First-principles data

RPA@r²SCAN run on monoclinic TaNiRh [C2] (remark: doubtful: it includes the strain energy of another functional's geometry) finished: excess enthalpy over a mechanical mixture of Immm TaRh2 and Immm TaNi2 = -47.45 meV atom⁻¹